intergranular diffusion of Al_i along the (111)[11̄0] symmetric tilt CSL boundary (Σ = 3) in the CsCl-type phase of RuAl by DFT-r2SCAN (remark: not checked against measurements; the defect's lowest form includes an antisite, and might come apart) => point-defect segregation energy from bulk RuAl (negative if exothermic) -3.91 eV